{"formula": "Ir6 Ti5 V1", "sg": "Immm", "xc": "r2SCAN", "net magnetic moment μ [μB/atom]": 0.00}
{"formula": "As1 Au1 O4", "sg": "C2/c", "xc": "DD-r2SCANH with spin-orbit coupling", "DD-r2SCANH minimum direct gap minus fundamental gap [eV]": 0.07}
{"formula": "strontium digallide", "sg": "P6/mmm", "xc": "r2SCAN+rVV10", "D_calc [g/cm³]": 4.97, "formation energy ΔEcp relative to the most competing phases [meV atom⁻¹]": -46, "E_coh per atom [eV atom⁻¹]": 3.27, "DOS at EF [per eV per atom]": 0.39}
{"formula": "(10-14)-oriented C2 Hf1 Nb1 surface", "sg": "R-3m", "case": "sites: 1", "xc": "RPA, on RPBE's structures", "hydrogen adsorption energy in the random phase approximation [eV]": 0.04, "nitrogen adsorption energy in the random phase approximation [eV]": 0.42, "E_ads(H) − E_ads(N) (RPA) [eV]": -0.38}
{"formula": "Cu2 Rh1", "sg": "P-3m1", "xc": "r2SCAN+rVV10", "remark": "the magnetic order is undecided", "net magnetic moment μ [μB/atom]": 0.00}
{"formula": "LiCeZnAs2", "sg": "P3m1", "xc": "r2SCAN+rVV10", "average volume per atom [A^3/atom]": 21.4}
{"formula": "Hg2CdTe3", "sg": "Cc", "xc": "r2SCAN", "ΔHf [eV atom⁻¹]": -0.32}
{"formula": "Ba1 Mn2 O24 Sr7 Ti6", "sg": "Amm2", "xc": "r2SCAN+U", "D_calc [g/cm³]": 5.38, "formation energy ΔEcp relative to the most competing phases [meV atom⁻¹]": 15}
{"formula": "Sc4Pt3Ga", "sg": "R-3m", "case": "neutral Ga vacancy, Ga-rich", "xc": "r2SCAN", "defect formation enthalpy ΔHf [eV]": 1.13}
{"formula": "Cd1 P8 S16 Se8 Zn7", "sg": "C2", "xc": "r2SCAN+D4", "average volume per atom [A^3/atom]": 21.4}
{"formula": "(110)-oriented Co5 Fe1 Ga6 surface", "sg": "Immm", "xc": "r2SCAN", "specific surface energy [J/m^2]": 1.66}
{"formula": "Ag2 Ba3 S4", "sg": "C2/m", "xc": "an optimally tuned hybrid (PBE-based)", "tuned percentage of short-range HF exchange [%]": 32.1, "⟨r²⟩ − ⟨r⟩² of the Wannier function used for tuning [Å²]": 2.57}
{"formula": "scheelite-type AgTcO4", "sg": "I41/a", "case": "(101) surface", "xc": "r2SCAN", "specific surface energy [J/m^2]": 0.27}
{"formula": "yttrium hexacyanocobaltate(III)", "sg": "P6_3/mmc", "case": "(11-22) face, without spin polarization", "xc": "LDA", "remark": "may be polar", "specific surface energy [J/m^2]": 0.74}
{"formula": "MgMoO4", "sg": "P-1", "xc": "r2SCAN", "elastic shear modulus [GPa]": 46, "Young's modulus of elasticity [GPa]": 123}
{"formula": "disodium dimolybdate", "sg": "P-1", "case": "point defect Va_O^0", "xc": "r2SCAN", "total magnetic moment change ΔM upon vacancy formation [μ_B]": 0.00}